According to DFT-PBEsol, Lu2C3N6 (C2/m) has a Θ$_{D}$ (elastic) of 427.1 K. At the DFT (LDA) level, CaSnSeO6 (P312) shows a Θ$_{D}$ (elastic) of 491.4 K. According to DFT-PBEsol, BeCd2ZnTe4 (R3m) has a Θ$_{D}$ (elastic) of 195.9 K. According to DFT-PBEsol, CdCu (P-6m2) has a Θ$_{D}$ (elastic) of 250.1 K. According to revPBE0+SOC, Ba2Ca4HfO8 (I4/mmm) has a Θ$_{D}$ (elastic) of 401.0 K. According to DFT-PBEsol, Sc$_{2}$Pd$_{2}$ZnAu (Amm2) has a Θ$_{D}$ (elastic) of 288.8 K. At the DFT-PBEsol level, Li$_{2}$CaPbBr$_{6}$ (R3) shows a Θ$_{D}$ (elastic) of 161.0 K. At the DFT-PBEsol level, WRu$_{3}$C$_{4}$ (R3m) shows a Θ$_{D}$ (elastic) of 323.5 K. At the DFT-PBEsol level, BaScZn$_{4}$ (Pmmm) shows a Θ$_{D}$ (elastic) of 252.0 K. According to DFT-PBEsol, Mg$_{5}$OSe$_{4}$ (I-4m2) has a Θ$_{D}$ (elastic) of 299.4 K. At the DFT-PBEsol level, MgSe (Cmc2$_{1}$) shows a Θ$_{D}$ (elastic) of 238.3 K. At the DFT-PBEsol level, Ag$_{8}$Ge (I4/mmm) shows a Θ$_{D}$ (elastic) of 223.7 K. At the SevenNet-0 (machine-learned potential) level, CsK$_{3}$H$_{4}$S$_{4}$ (R3m) shows a Θ$_{D}$ (elastic) of 149.8 K. According to DFT-PBEsol, VPt2Ni2 (C2/m) has a Θ$_{D}$ (elastic) of 376.9 K. According to PET-MAD-S 1.6 (machine-learned potential), SnSi$_{4}$Ge$_{5}$ (Imm2) has a Θ$_{D}$ (elastic) of 366.8 K. At the optB88-vdW level, Zr2Rh2AsP (P-4m2) shows a Θ$_{D}$ (elastic) of 344.7 K. At the DFT (LDA) level, Ag2GaBS4 (I-4) shows a Θ$_{D}$ (elastic) of 289.9 K. At the DFT-HSE06 level, LiSi$_{2}$As$_{3}$ (Imm2) shows a Θ$_{D}$ (elastic) of 351.5 K. At the DFT-PBEsol level, RaAu$_{2}$Cl$_{6}$ (Immm) shows a Θ$_{D}$ (elastic) of 128.2 K. According to DFT-PBEsol, In$_{2}$Ga$_{2}$PSbAs$_{2}$ (Pm) has a Θ$_{D}$ (elastic) of 269.4 K. According to DFT-PBEsol, YAuGa (P6$_{3}$/mmc) has a Θ$_{D}$ (elastic) of 285.3 K. At the DFT-PBEsol level, BaCaS2O8 (R-3) shows a Θ$_{D}$ (elastic) of 368.9 K. According to DFT-PBEsol, Ga$_{2}$Al$_{4}$AsSb$_{5}$ (P3m1) has a Θ$_{D}$ (elastic) of 282.8 K. According to PET-OMat-S (machine-learned potential), CaCuAl (I4/mmm) has a Θ$_{D}$ (elastic) of 338.0 K. According to DFT-r2SCAN, BiAlPAs (Cc) has a Θ$_{D}$ (elastic) of 231.6 K. According to DFT-PBEsol, WMoRu2 (I4/mmm) has a Θ$_{D}$ (elastic) of 428.8 K. At the MACE-MPA-0 (machine-learned potential) level, InBiS3 (Pnma) shows a Θ$_{D}$ (elastic) of 175.2 K. According to HISS, LiZn$_{2}$AlSe$_{4}$ (I-42m) has a Θ$_{D}$ (elastic) of 287.6 K. At the DFT-PBEsol level, Cs$_{2}$CaMg$_{2}$S$_{4}$ (C2/m) shows a Θ$_{D}$ (elastic) of 256.2 K. According to DFT-PBEsol, Al₂SeSTe (Cc, No. 9) has a Θ$_{D}$ (elastic) of 247.1 K. At the PET-OMat-S (machine-learned potential) level, Hf$_{3}$ZrS$_{2}$ (P-3m1) shows a Θ$_{D}$ (elastic) of 318.5 K. At the PET-OMAD-S+D3(BJ) (machine-learned potential) level, LiGaSTe (Cc) shows a Θ$_{D}$ (elastic) of 231.6 K.